Calculated properties

formula  space group  method  result
Ba1 H1 Mg1 N1  P6<sub>3</sub>mc, no. 186  r²SCAN+D3(BJ)  formation enthalpy -0.6 eV/atom
ordered Mg<sub>0.2</sub>Zn<sub>0.8</sub>S<sub>0.8</sub>Te<sub>0.2</sub>  I-4m2, no. 119  DFT (PBEsol)  hole conductivity effective mass (directional harmonic mean) 0.469 m0